Computed values

β-Si3N4(0001) surface with 6.0 NH2/nm² and 6.0 NH/nm², reaction N-H* + N-B(NH2)2* → (N)2B(NH2)* + NH3 (condensation; following N-H* + BCl3 → N-BCl2* + HCl and then N-BCl2* + NH3 → N-BCl(NH2)* + HCl and then N-BCl(NH2)* + NH3 → N-B(NH2)2* + HCl; the grafted B is bonded to one NH of the surface), 1.50 nm² cell | r²SCAN+rVV10 (remark: the saddle covers only part of the step) | saddle-point distance R(H···N) of the bond formed in the reaction: 1.04 angstrom | saddle-point distance R(B···N) of the bond formed in the reaction: 2.41 angstrom | TS bond length of the scissile N-H bond: 2.43 angstrom | TS bond length of the scissile B-N bond: 1.53 angstrom